Simulation summary

[ωB97X-D3(BJ)] protonolysis reaction SiH2Cl2(g) + H2(g) → SiH3Cl(g) + HCl(g): length of the newly formed Si–H bond in the first product = 1.48 Å, Mayer's bond order for the new silicon-hydrogen bond in the first-listed product = 0.95, net atomic charge of Si in the first product by Hirshfeld partitioning = 0.34 e, length of the newly formed H–Cl bond in the second product = 1.28 Å, Mayer bond order (MBO) of the newly formed H–Cl bond in the second product = 0.99
[B3LYP-D4/C-PCM] the second transition state in the aqueous oxidation of the Si-H bond of Si(OH)3-H by peracetic acid with HF, 3 further explicit waters, etchant at 1 mol/L, its parts already together, multistep oxidation; at this point: H-O forms, Si-H breaks and O-O breaks: silicon–hydrogen separation along the bond to the leaving group = 1.578 Å, magnitude of the imaginary frequency ν‡ = 585 cm^-1